First-principles data

rhombohedral SrAg4Sb2 in R-3m, (0001) slab, terminated by Ag over Ag and Sb
functional: r²SCAN
outer atoms move out from slab middle (Ag): -0.43 Å

orthorhombic Cu3Mo2O9 in Pnma, Cu and Mo on each other's sites, charge: 0
functional: r²SCAN
energy to exchange two nearby atoms: 3.92 eV

cubic Sc3AlO in Pm-3m, (110) slab, terminated by half a layer of Sc over ScAlO
functional: r²SCAN
outer atoms move out from slab middle (Sc): -0.24 Å

ε-dititanium nitride in P42/mnm, dilute Si solute
functional: r²SCAN
remark: it replaces N
heat of solution at saturation: 3.14 eV
change of volume: 17.0 Å³ per solute atom

rhombohedral CaAg2(CO3)2 in R-3, (01-18) slab, terminated by O over AgO, from the bulk band edges
functional: r²SCAN
electron affinity: 3.82 eV

cubic Ca3Al2Si3O12 in Ia-3d, La incorporated on the Ca sublattice, in the growth that favours it most
functional: r²SCAN with HSE06 band edges
remark: further charges may be stable
formation energy with Fermi level at valence band top (charge +1): -3.50 eV

Ag2ZnZr2F14 in C2/m, (100) surface, ending in F (out of AgF3) over AgF2 (out of AgF3) and Zr, from the bulk band edges
functional: HSE06
ionization energy: 9.38 eV

cubic LaMgZn2 in Fm-3m, (100) slab, terminated by half a layer of Zn over LaMg
functional: r²SCAN
surface energy: 1.16 J/m²

wurtzite zinc oxide in P63mc, F–vacancy complex (F_O–V_O)
functional: HSE06
transition level above valence band (+3/+1): 1.19 eV
transition level below conduction band (+3/+1): 1.34 eV

orthorhombic ordered CdTe0.75Se0.25 in Pmm2, Te-on-Cd antisite defect, site 1a at 0 0 0
functional: HSE06
transition level above valence band (+2/+1): 0.21 eV
transition level below conduction band (+2/+1): 1.18 eV
transition level above valence band (+1/0): 0.52 eV
transition level below conduction band (+1/0): 0.87 eV

rhombohedral P2TeS6 in R3, S vacancy, site 9b at 0 0.68 0.14
functional: r²SCAN+rVV10 with HSE06 band edges
remark: From another starting structure this defect rearranged the whole cell, so a lower form exists, its energies are upper limits, and its levels may be wrong
transition level above valence band (+2/0): 0.25 eV
transition level below conduction band (+2/0): 1.75 eV
transition level above valence band (0/-1): 0.96 eV
transition level below conduction band (0/-1): 1.04 eV
transition level above valence band (-1/-2): 0.98 eV
transition level below conduction band (-1/-2): 1.01 eV

tetragonal LiCa2C3H in P4/mbm
functional: r²SCAN with HSE06 band edges
p type limit above valence band: 0.02 eV
n type limit below conduction band: 0.36 eV

hexagonal PuH3 in P63/mmc, (10-11) surface, ending in H over 2 H
functional: r²SCAN
moment within spheres of topmost atoms (Pu): 4.19 μB

thortveitite (Sc2Si2O7) in C2/m
functional: r²SCAN
formation energy: -3.44 eV per atom

tetragonal Sc4TaRh5 in P4/mmm, Sc and Ta on each other's sites, charge: 0
functional: r²SCAN
energy to exchange two nearby atoms: -0.22 eV

monoclinic Ca6Cu2Sn7 in C2/m, (010) slab, terminated by Ca6Cu2Sn7 over Ca6Cu2Sn7
functional: r²SCAN
work function: 3.46 eV